First-principles data

r2SCAN+U predicts that the lanthanum chromium fluoride LaCrF<sub>6</sub> (space group No. 148) has a density of 5.37 g/cc and a decomposition energy ΔE<sub>d</sub> (compound minus competing phases) of 43 meV/atom.

DFT (r2SCAN) predicts that Na<sub>3</sub>Be<sub>2</sub>(N<sub>3</sub>)N<sub>2</sub> (space group No. 4) has a theoretical lowest direct bandgap of 1.76 eV.

DFT (r2SCAN) predicts that Mg3Rh2Hg (space group P4/mmm) has a V/N of 16 Å3/atom.

linear response in PBEsol gives Hf2ReAg (space group P4/mmm) an electron-phonon coupling parameter λ<sub>el</sub>-ph of 0.43.

DFT (r2SCAN) predicts that ZrMoB2 (space group Amm2) has a density of 7.40 g/cc, an energy of cohesion of 6.64 eV/atom and a N(E<sub>F</sub>) of 0.147 per eV per atom.

DFT (r2SCAN) predicts that Cu3Cd4Ga (space group I4/mcm) has a density of 8.84 g/cc, a decomposition energy ΔE<sub>d</sub> (compound minus competing phases) of 109 meV/atom, an energy of cohesion of 2.30 eV/atom and a N(E<sub>F</sub>) of 0.27 per eV per atom.

an optimally tuned hybrid with spin-orbit coupling gives Zn<sub>2</sub>GaO<sub>2</sub>(BO<sub>3</sub>) (space group No. 55) a theoretical energy band gap of 5.3 eV.

DFT (r2SCAN) predicts that LiCa2BC2 (space group P4/mbm) has a density of 2.18 g/cc, an energy of cohesion of 4.60 eV/atom and a N(E<sub>F</sub>) of 0.31 per eV per atom.